Formula & Symmetry & System & Theory & Remark & Result \\
\hline
C2SiZr & P6_3mc & - & PET-OMat-S (machine-learned potential) & without LO-TO splitting & highest zone-center phonon frequency 775 cm⁻¹ \\
GeHf3O8 & Cmmm & - & GGA-PBE & - & calculated band gap 2.39 eV \\
MnFeCo & I4mm & -2% uniaxial strain along [110] & GGA-PBEsol & doubtful & density of states within about 0.2 eV of the Fermi level 1.376 states/eV per atom; mean Fermi velocity 2.780 10⁵ m/s; spin polarisation near the Fermi level -22.66 %; largest spin moment on one atom 1.451 μB; energy relative to the unstrained cell 2.777 meV/atom; uniaxial stress, positive in tension -4.497 GPa \\
ordered Hf0.5Ti0.5Te2 & P-4m2 & - & MACE-MPA-0 (machine-learned potential) & - & volume 29.0 Å³ per atom \\
Au2In6Sn & P-3m1 & P-3m1 configuration, 33% heteroatomic pairs & GGA-PBE & - & calculated band gap 0.00 eV \\
Ca2O6TiZr & P4/mmm & pressure: 8 GPa & r²SCAN & - & calculated smallest direct gap 3.104 eV \\
CNNb2 & P3m1 & - & GGA-PBEsol & - & density of states within about 0.2 eV of the Fermi level 0.698 states/eV per atom; mean Fermi velocity 3.328 10⁵ m/s \\
ordered Ge0.5Si0.5O2 & Cc & (001) in-plane biaxial strain of -1.6% & GGA-PBE & doubtful & hole mass (harmonic mean over directions) 4.342 m_e \\
Hf3N6TaTi2 & C2/m & - & PET-OMAD-S (machine-learned potential) & - & formation energy -1.80 eV per atom \\
MgSn2O3 & - & sheet, +2% uniaxial strain along a shortest lattice vector & GGA-PBE & - & ionization potential 4.88 eV \\
gold(I) bromide & - & 2D sheet, uniaxial strain of +1.5% in the sheet plane, transverse to the shortest primitive vector & HSEsol & - & calculated band gap 2.98 eV \\
ordered In0.2Al0.8N & R3m & - & GGA-PBEsol & - & density 4.258 g/cm³; mean distance to the nearest neighbour 1.907 Å; lattice constant a 3.173 Å; lattice constant c 39.28 Å; mean distance from the N site to its 4 nearest neighbours 1.953 Å \\
AgAuCu & I4mm & - & MS2 & doubtful & mean Fermi velocity 10.54 10⁵ m/s \\
GeIrPdSi & Pmn2_1 & - & PET-OMat-S (machine-learned potential) & - & lowest optical phonon at the zone centre (negative if imaginary) 85.36 cm⁻¹ \\
CoIr2Ru3 & C2/m & (100) in-plane biaxial strain of +1% & PET-OMat-S (machine-learned potential) & - & energy relative to the unstrained cell 5.019 meV/atom; mean in-plane stress, positive in tension 5.796 GPa \\
Cl6CoNi2 & - & 2D sheet & PET-OMat-S (machine-learned potential) & - & formation energy -0.79 eV per atom \\